Computed values

HSEsol run on Sn2Ge2SSe3, 2D sheet, ε_biax = +1% in plane (remark: doubtful) finished: CBM depth below vacuum = 3.2 eV